Simulation summary

| Formula | Symmetry | System | Method | Remark | Result | measured |
|---|---|---|---|---|---|---|
| Cs2MgCl4 | I4/mmm | (100) surface, 7.6 Å film | HSE06 | - | surface energy 0.19 J m⁻² | - |
| Pd13Si2 (100) | #2 | 9.7 Å film | PBEsol | - | average DOS within approximately ±0.2 eV of the Fermi level 0.909 states/eV per atom | - |
| BaTiO3 (barium titanate) | #20 | Ca_{Ba} defect (site 1 of 2), 1 in 6 | HSE06 | - | calculated maximum gap around the Fermi energy 3.797 eV; calculated HOMO-LUMO energy gap ΔE_HL 3.797 eV | undoped BaTiO3 (tetragonal, P4mm): band gap 3.3 eV |
| Ti2Ni3 | #63 | - | MACE-MPA-0 (machine-learned potential) | - | atomic volume 12.9 Å3/atom | - |
| ZrPd2In | - | slab model of the (110) surface, about 9 Å thick, with Sn for the outermost In | v2-sregTM | - | average DOS within approximately ±0.2 eV of the Fermi level 0.758 states/eV per atom | - |
| Sn2GeSi | #6 | Bi_{Sn} defect (site 4 of 6), 1 in 12 | PET-OMat-S (machine-learned potential) | - | ΔE_sub 0.61 eV | - |
| Sr2TaNb4CO8 | #42 | middle pair | PBEsol | - | average DOS within approximately ±0.4 eV of the Fermi level 0.206 states/eV per atom | - |
| α-cristobalite beryllium fluoride | - | Cl_{F} defect, 1 in 16 | LDA | doubtful: it includes the strain energy of another functional's geometry | ΔE_sub 3.00 eV | - |
| Ca2Zn3Ga4Sn | #21 | - | HSE06 | - | average DOS within approximately ±0.4 eV of the Fermi level 0.195 states/eV per atom | - |
| GaAlBi2 | #122 | - | PBEsol | - | bulk elastic modulus 42 GPa | - |
| Ta2MoZn | #123 | In_{Zn} defect, 1 in 8 | PBEsol | - | ΔE_sub 0.59 eV | - |
| antifluorite dimagnesium carbide (110) | - | 3.8 Å film | PET-OMAD-S (machine-learned potential) | - | surface energy 1.21 J m⁻² | - |
| In2STe2 | Imm2 | (100) surface, 8.7 Å film | vdW-DF-cx | doubtful: it includes the strain energy of another functional's geometry | surface energy 0.42 J m⁻² | - |
| Pb3SnSe4 | #139 | - | PBEsol | - | atomic volume 27.9 Å3/atom | - |
| Tl2CdGeS4 (001) | #121 | 9.7 Å film | r²SCAN | - | surface energy 0.86 J m⁻² | - |
| Cs2AsF5 | #107 | - | PBEsol | - | formation enthalpy -2.51 eV per atom | - |
| Ta3Nb4Rh | #123 | - | PET-OMat-S (machine-learned potential) | - | bulk elastic modulus 186 GPa | - |
| Hf3Si2 | #127 | Au_{Hf} defect (4-fold site), 1 in 24 | HSE06 | - | ΔE_sub 0.99 eV | - |
| PtNi3 | #194 | Mn_{Ni} defect, 1 in 18 | PBEsol | - | ΔE_sub -0.49 eV | - |
| Ti3Al (trititanium aluminide) | #194 | (10-10) face, 19.7 Å film | PET-OMAD-S (machine-learned potential) | - | surface energy 2.13 J m⁻² | - |
| CuAl2-type Ta2Ni | #140 | Fe_{Ni} defect, 1 in 8 | LDA | doubtful: it includes the strain energy of another functional's geometry | ΔE_sub 0.03 eV | - |
| Ti5Ru2C3 | #166 | neutral B_{i} defect, 40-atom cell | r²SCAN+SOC | - | average DOS within approximately ±0.4 eV of the Fermi level 0.505 states/eV per atom | - |
| Zr2TiSe6 | P-3m1 | neutral Se vacancy (site 3 of 3), 36-atom cell | rVV10 | - | average DOS within approximately ±0.4 eV of the Fermi level 0.432 states/eV per atom | - |
| SrMoF6 | #149 | neutral F_{i} defect, 24-atom cell | r²SCAN | - | calculated maximum gap around the Fermi energy 2.933 eV; calculated HOMO-LUMO energy gap ΔE_HL 0.000 eV | - |